In the lab, Dy2Co7B3 (P6/mmm) shows a = 5.049 Å (298 K). With GGA-PBE, we obtain for Dy2Co7B3 in P6/mmm, no. 191 a lattice constant a of 5.018 Å and a lattice constant c of 12.74 Å.
With PET-OMat-S (machine-learned potential), we obtain for NaNbSe2 in P63/mmc a shear modulus (Hill average) of 37.70 GPa, a Young's modulus (Hill average) of 94.92 GPa, an elastic constant C11 of 128.0 GPa, an elastic constant C12 of 54.27 GPa, an elastic constant C13 of 29.79 GPa and an elastic constant C33 of 112.3 GPa.